β-Ga2O3, O–Hf defect pair (O_i–Hf_Ga), in its lowest form at each charge by r2SCAN (remark: the pair may not be bound; not checked against measurements) → relaxation volume (charge +2, Fermi level at the valence band top) 14.8 Å³, relaxation volume (charge +2, Fermi level at the conduction band bottom) 29.2 Å³